Simulation summary

Crystal	Space group	Case	Theory	Remark	Result
gas-phase reaction Al(dmap)(CH3)2 → Al(CH3N(CH2)CH2CH(CH3)O)(CH3) + CH4	-	dmap: 1-dimethylamino-2-propoxide	ωB97M-V//PBE0-D3(BJ)	this method missed its lab check on main-group barriers	ΔH‡ at 298 K for one step 245.6 kJ mol⁻¹
single W adatom on a WSe2 monolayer	-	-	rev-vdW-DF2	the same calculation in r2SCAN+rVV10 missed its lab check on metal adatoms; the adatom is metastable, as it's lower once it enters or rearranges the surface	energy change on adsorbing an isolated atom on the surface (negative if bound) -1.332 eV
cubic TiN (titanium nitride)	#225	neutral V_N center	optB86b-vdW on r2SCAN geometries	not checked against measurements	formation energy relative to N2 2.93 eV
protolytic equilibrium [Ge(HO2)(OH)3(H2O)] ⇌ [Ge(HO2)(OH)4]⁻ + H⁺ in aqueous medium	-	ligand, in any protonation state: peroxide	LC-ωPBE-D3(BJ)/SMD//B3LYP-D4 with no outer waters and a literature proton hydration energy	the same calculation in ωB97M-V/SMD missed its lab check; the method's mean absolute error on like measurements is 4.1 log units	dissociation constant (pKa, 25 °C) 4.9
SiOₓ (amorphous, x = 1.5, cell formula Si44O66)	-	reaction Si-Si + NH3 → Si-NH2 + H-Si of one molecule with one Si-Si bond, one site selected for a low-lying transition state, d(Si–Si) = 2.42 Å, attacked Si with 2 O and 2 Si neighbors, leaving Si with 2 O and 2 Si, ∠ at the latter = 101°, 105° and 125° from this bond	PBE0-D3(BJ) on r2SCAN+rVV10 geometries	the same calculation in r2SCAN+rVV10 missed its lab check on reaction energies; the glass is a bond-switching model	E(product) − E(empty glass) − E(free molecule) -0.24 eV
bare (0001) face of ruthenium	-	full inhibitor layer of chlorotrimethylsilane (bound by SiMe3Cl → SiC3H8Cl* + ½ H2), inhibitor coverage 1.9 nm⁻² (molecules), 1.57 nm² cell	r2SCAN+rVV10	this method missed its lab check on layers' densities and losses; a denser layer of further products may form; a molecule has in effect broken; another form might fill its gaps	mean reaction energy per molecule -1.21 eV
Si(100)-(2×1), with one H on each dimer atom	-	reaction Si-H* + AcOH → Si-OAc* + H2 (AcOH = acetic acid), 1.18 nm² cell, gas at 10 Pa	transition-state theory on rev-vdW-DF2//r2SCAN+rVV10	not checked against measurements	log10(k_des/s⁻¹) of the gaseous product at 250 °C 12.7
gas-phase dissociative electron attachment e⁻ + Mo(acac)2 → Mo(acac) + acac⁻	-	acac: acetylacetonato	r2SCAN-D4//ωB97X-D3(BJ)	not checked against measurements; a ground state's spin is unsure	thermodynamic threshold (T = 0 K) 2.72 eV
amorphous Si3N4 surface with 4.3 NH2 nm⁻² and 4.3 NH nm⁻²	-	reaction [C5H7O2]* + HfCl4 → Cl* + [C5H7O2]HfCl3 at a full inhibitor layer of acetylacetone (enol) (bound by Hacac + NH2* → C5H7O2* + NH3; 3.4 per nm²), cell footprint 1.16 nm², gas pressure set to 10 Pa	transition-state theory on rev-vdW-DF2//r2SCAN+rVV10	not checked against measurements; its edge-sharing tetrahedra may be unusually reactive; one patch of a glass that a learned potential made; the slab has a lower form; with estimated vibrations	log10 of the first-order rate constant for reaction of the adsorbed species, in s⁻¹, at 250 °C -17.5
the gas-phase reaction BF3(thf) → BF3 + THF	-	thf: tetrahydrofuran	a collision-limit estimate on r2SCAN-D4//PBE0-D3(BJ)	not checked against measurements	upper bound on log10(k∞/s⁻¹) at 200 °C 10.4; upper bound on log10(k∞/s⁻¹) at 300 °C 11.7; upper bound on log10(k∞/s⁻¹) at 400 °C 12.7
gas-phase reaction GaEt3(C2H4) → GaEt3 + C2H4	-	-	PBE0-D3(BJ)	a ligand is only loosely held	r_min(Ga–C), leaving ligand, reactant 2.767 Å; longest gallium-carbon distance to the departing ligand in the reactant 2.774 Å; total Wiberg-Mayer bond index to the leaving ligand 0.21; Bader fragment charge of the leaving ligand before dissociation 0.05 e; De to unrelaxed fragments 41 kJ mol⁻¹
4H-silicon carbide	-	Cl_C center, at the h site of C, total magnetic moment 1 μ_B for q = +2 and 0 μ_B for q = +1	DD-r2SCAN	the spin is unsure; such barriers missed their lab check, and real ones can be far lower	Eb,p (classical, CC diagram, q = +1 before capture) 1.63 eV; Marcus-theory energy barrier to hole capture, initial charge +1 2.24 eV
the gas-phase ion-pair formation e⁻ + FeI2(CO) → FeI2⁻ + CO⁺ + e⁻	-	-	PBE0-D3(BJ)//ωB97X-D3(BJ)	not checked against measurements	thermodynamic threshold (T = 0 K) 12.39 eV
the aqueous cleavage of the Si-N bond of Si(NH2)-NH at a corner of the cage Si4(NH)6, whose other corners bear H (a cluster model of silicon nitride) by F⁻	-	3 further explicit waters, etchant at 1 mol/L, associative path	ωB97M-V/SMD//B3LYP-D4	this method missed its lab check; in ωB97M-V/SMD it lies below a neighboring minimum, so is no barrier from that side	Gibbs energy ΔG of the Si–N bond-breaking transition state TS3 at 25 °C referenced to infinitely separated reactants 39.8 kJ mol⁻¹
(111) surface of iridium with one adatom	-	reaction IrCl2(CO)3* → IrCl2(CO)3(g) at the added Ir atom (originally bonded to 3 Ir), A = 1.59 nm² per surface cell	r2SCAN+rVV10	not checked against measurements; a state may be metastable	desorption energy of the etching product 4.92 eV
bare (110) face of tungsten	-	reaction Hf(NEtMe)4 → Hf(NEtMe)3* + NEtMe* (Hf(NEtMe)4 = tetrakis(ethylmethylamido)hafnium) at a full inhibitor layer of 3-hexyne (bound by hexyne → C6H9* + ½ H2; 3.4 per nm²), slab cell with a surface area of 1.48 nm²	r2SCAN+rVV10	not checked against measurements; from a constrained structure, not a true saddle	transition-state level, with the zero of energy at the separated reactants 4.90 eV; ΔE‡ (from the adsorbed state) 5.74 eV; ETS(inhibited) − ETS(uninhibited), each at its best site 8.16 eV
gaseous InF3(C2H4)	-	name: (ethylene)trifluoroindium	ωB97M-V//ωB97X-D3(BJ)	-	weight of C-centered 2p orbitals in the vertical-ionization hole orbital 65 %; weight of F-centered 2p orbitals in the vertical-ionization hole orbital 31 %; rms radius of the hole orbital for vertical ionization 2.0 Å
amorphous Ga-Zn oxide (Ga:Zn = 1:1)	-	O atom (bonded to 2 Ga and 2 Zn; 3.05 Å from the defect) at interstitial H (charge -1; as a hydroxyl; nearest metals Ga at 2.2 Å, Ga at 2.4 Å, Zn at 2.4 Å, Zn at 2.6 Å and Zn at 2.7 Å)	LAK on r2SCAN geometries	such values missed their lab check; a learned potential made the glass; metals trap two of the electrons, and in HSE06 such forms are almost never as stable as charge +1; includes a lasting rearrangement of the glass	¹⁷O quadrupolar coupling constant C_Q -3.29 MHz
O at the coincidence interface of Rh(111) with Ti-terminated TiN(111)	-	one solute atom per 1.00 nm², matched at 16:13 surface cells, rotated by 13.9°, TiN strained by -0.4% and -0.4%	RPBE	the same calculation in r2SCAN missed its lab check; an idealized interface, with no sites tried inside the TiN; the conductor would break within itself first	ΔW_sep per solute atom (Rice-Wang), solute on the TiN fracture surface, negative for embrittlement -3.86 eV
unimolecular decomposition GaCl2(OH)⁻ → Cl + GaCl(OH)⁻ in vacuum	-	-	ωB97M-V//ωB97X-D3(BJ)	not checked against measurements	0 K dissociation energy 2.97 eV
beta-Ga2O3	C2/m	Tc on Ga's site, on the Ga site with 4 O neighbours at a mean 1.84 Å, net spin 1 μB at charge +3 and 2 μB at charge +2, in a metastable form at charge +2	HSE06 hybrid DFT	from an extrapolated curve; such barriers missed their lab check, and real ones can be far lower	classical barrier for electron capture at charge state +3 (configuration-coordinate diagram) 0.87 eV
gaseous HNO⁺	-	doublet, cation of: nitroxyl	ωB97X-D3(BJ)	-	Hirshfeld atomic charge of N 0.38 e; Hirshfeld atomic charge of O 0.30 e; Hirshfeld atomic charge of H 0.32 e; integrated spin density on the N atom (Hirshfeld partitioning) 0.43; integrated spin density on the O atom (Hirshfeld partitioning) 0.46; integrated spin density on the H atom (Hirshfeld partitioning) 0.11
an isolated pair of neutral Ge and I atoms	-	lowest electronic state found, spin-unrestricted	scalar-relativistic r2SCAN	-	⟨S²⟩ at 0.7 Å 3.76; ⟨S²⟩ at 0.8 Å 0.79; ⟨S²⟩ at 0.9 Å 0.77; ⟨S²⟩ at 1 Å 0.76; ⟨S²⟩ at 1.1 Å 0.76; ⟨S²⟩ at 1.2 Å 0.76
aqueous [Fe(OH)2(H2O)3]	-	distorted trigonal bipyramidal, quintet	B3LYP-D4/C-PCM with no outer waters	-	Fe–O distance to the hydroxido ligand 1.947 Å; minimum Fe–O(H2O) bond distance 2.182 Å; longest Fe–OH2 bond length 2.299 Å